First-principles data

In experiments on AlAgSe2 (chalcopyrite, I-42d), the band gap is 2.55 eV. Calculations on AlAgSe₂ (space group P3m1) with mTASK yield a calculated band gap of 2.51 eV.

Calculations on PdNbSi (space group P6₃/mmc) with HSE06 yield a formation energy of -0.60 eV/atom.

Calculations on SnGeSi₄ (space group P3m1) with PET-MAD-S 1.6 (machine-learned potential) yield a lowest optical phonon at the zone centre (negative if imaginary) of 38.27 cm⁻¹.

With r2SCAN, we obtain for CuW₂ (space group Fmmm) a density of 16.29 g/cm³, a mean distance to the nearest neighbour of 2.634 Å, a lattice constant a of 3.244 Å, a lattice constant b of 4.228 Å, a lattice constant c of 12.82 Å and a mean distance from the Cu site to its 14 nearest neighbours of 2.824 Å.

With MACE-MPA-0 (machine-learned potential), we obtain for RhNiY (space group P6̄m2) a formation energy of -0.52 eV/atom.

With MACE-MPA-0+D3(BJ) (machine-learned potential), we obtain for Bi₄CaSrO₈ (space group Cm) a bulk modulus of 34 GPa.

Calculations on BiAgMgBa (space group F4̄3m) with r2SCAN yield a density of states within about 0.2 eV of the Fermi level of 0.161 states/eV per atom and a mean Fermi velocity of 5.022 10⁵ m/s.

Calculations on β-AgMgSb (space group P4/nmm) (+2.25% (100) biaxial strain) with PBEsol yield a lowest optical phonon at the zone centre (negative if imaginary) of 33.13 cm⁻¹.

With SevenNet-l3i5 (machine-learned potential), we obtain for Al₂HfSc₃C₂ (space group P3m1) (remark: without LO-TO splitting) a highest zone-center phonon frequency of 567 cm-1.

Calculations on Pt₉Ti₂Hf (space group P3̄m1) with r2SCAN yield a density of states within about 0.4 eV of the Fermi level of 0.540 states/eV per atom, a highest zone-centre vibration of the computed cell of 219.6 cm⁻¹ and an energy of mixing from TiPt3 and HfPt3 in the Pm-3m structure of 7.897 meV/atom.

With HSE06, we obtain for Cu2AlBS4 (space group I-4) (+1.6% biaxial strain in the (001) plane, other dimensions held) a calculated band gap of 3.05 eV.

With PBEsol, we obtain for YAgTe₂ (space group R3m) an elastic constant C44 of -1.01 GPa.

With vdW-DF, we obtain for Sn₂Ag (space group Fm3̄m) (+1.6% (111) biaxial strain) a lowest optical phonon at the zone centre (negative if imaginary) of 66.21 cm⁻¹.

With SOGGA, we obtain for B₂NP (space group R3m) ((0001) biaxial strain, ε∥ = +1.5%, ε⊥ = 0) an energy relative to the unstrained cell of 5.990 meV/atom and a mean in-plane stress, positive in tension of 7.594 GPa.

Calculations on MgBeGe₂As₄ (space group I4̄2m) with PET-OMAD-S (machine-learned potential) yield a formation energy of -0.15 eV/atom.

With SCAN+rVV10, we obtain for ordered Mg₀.₇₅Zn₀.₂₅O (space group Cmmm) (+1% (001) biaxial strain) an energy relative to the unstrained cell of 2.196 meV/atom and a mean in-plane stress, positive in tension of 3.856 GPa.